[PBE0] zinc monoxide, Ag–Mg complex (Ag_Zn–Mg_Zn): (+1/0) charge transition level above the VBM = 0.63 eV, acceptor ionization energy (0/−1) = 1.48 eV
[r²SCAN] CoNi8 (I4/mmm), (100) surface, ending in 3 Ni over CoNi2: directionally averaged tensile surface stress = 2.1 N/m
[r²SCAN] Sc3AsSe2 (Immm), (001) facet, Se-terminated, with Sc beneath: work function = 2.9 eV
[r²SCAN] LaCuSn (P63/mmc), (10-10) surface, ending in half a plane of La over CuSn: out-of-plane displacement of outer lanthanum atoms (positive away from the slab centre) = -0.17 Å
[r2SCAN+rVV10] vacancy-ordered double perovskite rubidium hexaiodopalladate(IV), (110) facet, terminated by 2 I, with Rb2PdI2 beneath: out-of-plane displacement of outer iodine atoms (positive away from the slab centre) = -0.04 Å
[r²SCAN] CuAl2-type iron distannide, (101) facet, Sn-terminated, with Fe beneath: out-of-plane displacement of outer tin atoms (positive away from the slab centre) = -0.03 Å
[r2SCAN+rVV10 with HSE06 band edges] alpha-GeTe (R3m), interstitial Ge: (+2/0) charge transition level above the VBM = 0.15 eV, (+2/0) charge transition level below the CBM = 0.57 eV, acceptor ionization energy (0/−1) = 0.47 eV, (0/−1) charge transition level below the CBM = 0.26 eV
[r²SCAN] ordered Ga0.25Al0.75N (Pm): distance between the nearest aluminum and nitrogen atoms = 1.88 Å, distance between the nearest gallium and nitrogen atoms = 1.93 Å
[r2SCAN with HSE06 band edges] La3InO6 (Cmc21), missing In atom, at the allowed chemical potentials that minimize its formation energy (remark: further charges may be stable): defect formation energy of the +2 charge state for EF at the valence band edge = 1.07 eV, defect formation energy of the +1 charge state for EF at the valence band edge = 2.14 eV, defect formation energy of the 0 charge state for EF at the valence band edge = 3.40 eV, defect formation energy of the -1 charge state for EF at the valence band edge = 4.87 eV, defect formation energy of the -3 charge state for EF at the valence band edge = 8.20 eV
[r²SCAN] Sr3Cu2Zn2As4 (P-3m1), (10-11) facet, terminated by Sr (out of SrAs), with Cu, As (out of SrAs) and As beneath: surface energy = 0.9 J/m²
[r2SCAN+rVV10] Ca2Cu (Pnma), (100) facet, terminated by a half-occupied layer of Ca, with a half-occupied layer of Ca and Cu beneath: work function = 2.7 eV
[r2SCAN+rVV10] BaIn2As2 (P2/m), (10-1) surface, ending in half a plane of Ba over Ba: out-of-plane displacement of outer barium atoms (positive away from the slab centre) = -0.20 Å